First-principles data

When a shorted metal-ferroelectric-metal structure of Pca2_1 Hf0.5Zr0.5O2(001) with Ta-terminated TaN(111) as top and bottom electrodes (8 cation planes thick, ordered alloy, rock-salt TaN strained to fit the film, abrupt single-domain model, polarization counted from cubic fluorite, with 1/2 O removed for each outermost cation at its top interface, polarized away from the top interface, planes counted from the interface that the polarization points away from) is calculated with r²SCAN+rVV10 (remark: not checked against measurements; an electrode reconstructed), the mean QTAIM charge of the cations in cation plane 1 is 2.17 e, the mean QTAIM charge of the cations in cation plane 2 is 2.66 e, the mean QTAIM charge of the cations in cation plane 3 is 2.67 e, the mean QTAIM charge of the cations in cation plane 4 is 2.67 e, the mean QTAIM charge of the cations in cation plane 5 is 2.67 e and the mean QTAIM charge of the cations in cation plane 6 is 2.67 e.
We ran r2SCAN meta-GGA on Cu diffusion along the Ir(111)/Ti-terminated TiN(111) coincidence interface (domain-matched at 16:13 surface unit cells, 13.9° twist, TiN carrying strains of 0.8% and 0.8%) (remark: this method missed its lab check; an idealized interface; metastable, as the host can rebuild around the defect) and found that its ΔE(Cu_Ir–V_Ir) vs. the lowest-energy Cu configuration there is 1.26 eV.
When one impact of a neutral 5 eV Cl atom on clean Ru(0001) surface (perpendicular impact, aimed 0.77 Å laterally from a surface Ru at the very top and 1.30 Å from a deeper Ru 2.0 Å beneath the top, 0 K slab, at the instant of greatest force on the projectile) is calculated with r2SCAN meta-GGA (remark: not checked against measurements; one trajectory, not a mean), the potential energy change ΔE_pot from the resting slab and far-off projectile is 1.93 eV.
We ran rev-vdW-DF2 on an ordered monolayer of the phosphonic acid C6H7O3P (R-PO(OH)2 → RPO3H* + H*, R = phenyl, H* on a surface anion) on bare (001) surface of the monoclinic polymorph of ZrO2 (remark: this kind of calculation missed its lab check; at one density or more, includes a rearrangement of the surface; at one density or more, protons moved, so the layer isn't quite the equation's product) and found that its preferred areal density based on per-molecule energy (2.48 versus 3.73) is 2.48 molecules/nm².
We ran HSE06 on r²SCAN+rVV10 geometries on AlN in the flat-layer P6_3/mmc-type hexagonal structure (planarity imposed), with B on 16.7% and Lu on 16.7% of cation sites (σ = 0, single SQS configuration, Al32B8Lu8N48) (remark: this method missed its lab check) and found that its theoretical Eg (counting any defect levels) is 3.5 eV.
We ran r2SCAN meta-GGA on P at an interstitial site (P_i) in 2H-aluminium nitride (net charge +5 e) (remark: its structure depends on the supercell's size) and found that its on-site force constant of P along the softest direction is 38.6 eV/Å², its on-site force constant of P along the intermediate principal axis is 41.3 eV/Å² and its maximum principal value of the onsite force-constant tensor Φii of the phosphorus atom is 52.6 eV/Å².
We ran HSE06 hybrid DFT on a C atom (bonded to 4 Si at 1.91 to 1.94 Å; 3.1 Å from the defect's centre; 0.5 Å into the 4H-SiC from the interface at the C face (000-1) of 4H-SiC) at a C dangling bond (backed by three Si) with N in place of the C (charge 0; 0.9 Å into the 4H-SiC from the interface at the C face (000-1) of 4H-SiC) in a stack of 4H-SiC/SiO2 heterostructure formed on the polar faces (remark: one small model of the interface) and found that its q_IAO(C) in the ground state is -1.06 e.
We ran r²SCAN+rVV10 on the band of the Si-O stretch of OH bonded to Si (mixed with the bend of OH bonded to Si; motion of the slab's own bonds; the higher in wavenumber of 2 such; 2 modes per cell) at the reacting site after the step O-SiMe3* + AlMe2(OiPr) → O-AlMe(OiPr)* + SiMe4 (earlier: SiMe3(NMe2) binds at O-H and loses NMe2 as HNMe2) on (101) surface of α-cristobalite SiO2 with 4.9 Q³ silanols/nm² (1.6 nm² supercell) (remark: such values missed their lab check in r2SCAN+rVV10; the product may have lower forms) and found that its harmonic wavenumber of the lowest mode in the band is 989 cm-1 and its harmonic wavenumber of the highest mode in the band is 994 cm-1.